We ran DFT (PBEsol) on monoclinic titanium platinum cobalt silicide (TiPtCo₂Si₄) (Pm, No. 6) and found that its mean distance from the Co site to its 6 nearest neighbours is 2.318 Å.